Calculated properties

| Formula | Symmetry | Method | Calculated energy gap [eV] |
|---|---|---|---|
| C16H10F4O2S2 | C2/c | r2SCAN+rVV10 | 2.81 |
| Ga3Sn(BO3)4 | R32 | hybrid DFT (HSE06) | 0.87 |
| MnNbO4 | Pm | r2SCAN+U | 1.91 |
| ScNiAs | Pnma | hybrid DFT (HSE06) | 0.00 |
| CsMnZrSe3 | Cmcm | hybrid DFT (HSE06) | 0.00 |
| RbLiMoO4 (rubidium lithium molybdate) | Cc | hybrid DFT (HSE06) | 6.14 |
| Mg3SiO4F2 norbergite | - | hybrid DFT (HSE06) | 7.19 |
| RhRuSe4 | P21/c | DFT (r2SCAN) | 0.00 |